First-principles data

Calculations on Cs$_2$Ge$_2$O$_7$Si (110) [Pmn2$_1$] with r2SCAN+rVV10 yield a surface energy of 0.79 J/m2.
With r2SCAN+U, we obtain for Fe$_2$GaO$_{12}$V$_3$ (01$\bar{1}$) [P$\bar{1}$] a surface energy of 0.47 J/m2.
With r2SCAN+rVV10, we obtain for C$_2$F$_5$N$_2$Sb (101) [Cmcm] a surface energy of 0.12 J/m2.
With r2SCAN+rVV10, we obtain for the (001) surface of NaSbSe2 [P21/c] a surface energy of 0.28 J/m2.
Calculations on AsCoSc$_2$ (001) [Pmmn] with DFT (r2SCAN) yield a surface energy of 0.70 J/m2.
With r2SCAN+rVV10, we obtain for KNbTe$_2$ (10$\bar{1}$4) [P6$_3$/mmc] a surface energy of 0.50 J/m2.
Calculations on the (0001) surface of YTh2 [P6/mmm] with DFT (r2SCAN) yield a surface energy of 1.27 J/m2.
With r2SCAN+rVV10, we obtain for Ge$_7$HfSc$_2$Te$_{12}$ (021) [C2/m] a surface energy of 0.37 J/m2.
With DFT (r2SCAN), we obtain for Mo$_2$Si$_6$V (011) [Immm] a surface energy of 2.35 J/m2.
With r2SCAN+U, we obtain for the (010) surface of Mg4CdV3F16 [Imm2] a surface energy of 0.71 J/m2.
Calculations on C$_4$MoNZr$_4$ (10$\bar{1}$3) [P6$_3$/mmc] with DFT (r2SCAN) (remark: perhaps lowered by a distortion) yield a surface energy of 2.65 J/m2.
Calculations on CdI$_2$Se$_3$ (11$\bar{2}$) [P$\bar{1}$] with DFT (r2SCAN) yield a surface energy of 0.09 J/m2.
Calculations on the (331) surface of MgTiRuPt [F-43m] with DFT (r2SCAN) yield a surface energy of 2.38 J/m2.
Calculations on Ag$_2$Li$_3$Mg$_3$Na$_4$Te$_8$ (0001) [P3m1] with DFT (r2SCAN) yield a surface energy of 0.31 J/m2.
With DFT (r2SCAN), we obtain for Al$_4$Sb$_2$SnTe (101) [P$\bar{4}$2m] a surface energy of 0.65 J/m2.
Calculations on Al$_2$Fe$_5$Ge (114) [P4/nmm] with DFT (r2SCAN) yield a surface energy of 1.65 J/m2.
Calculations on Al$_2$Fe$_4$TaTi (113) [P4/mmm] with DFT (r2SCAN) yield a surface energy of 2.41 J/m2.
Calculations on Al$_{13}$MgNaTe$_{20}$ (100) [P1] with r2SCAN+rVV10 (remark: perhaps lowered by a distortion) yield a surface energy of 0.43 J/m2.
With DFT (r2SCAN), we obtain for the (001) surface of AuVO4 [P4/n] a surface energy of 0.03 J/m2.
With DFT (r2SCAN), we obtain for the (11-20) surface of HgCdO2 [R-3m] a surface energy of 0.58 J/m2.
With DFT (r2SCAN), we obtain for C$_5$N$_4$Ta$_4$Zr$_5$ (01$\bar{1}$5) [R$\bar{3}$m] a surface energy of 2.33 J/m2.
With DFT (r2SCAN), we obtain for the (01-11) surface of AlVO4 [P3121] a surface energy of 0.98 J/m2.
With DFT (r2SCAN), we obtain for the (110) surface of Pd2AlO6 [P42/mnm] a surface energy of 1.19 J/m2.
Calculations on the (001) surface of MgRe2Al [P4mm] with DFT (PBEsol) yield a surface energy of 1.14 J/m2.